{"compound": "[Sb(H2PO4)(OH)5]⁻(aq)", "system": "octahedral, singlet, ligand bound by 1 phosphoryl O, protonated at phosphoryl O ×2; ligand, in any protonation state: phosphate", "method": "ωB97M-V/SMD//B3LYP-D4 with no outer waters", "intrinsic atomic orbital charge on Sb [e]": 2.40, "intrinsic atomic orbital charge on the H2PO4 ligand [e]": -0.86, "mean intrinsic atomic orbital charge per hydroxide ligand [e]": -0.51, "intrinsic atomic orbital charge on the most positive H [e]": 0.406}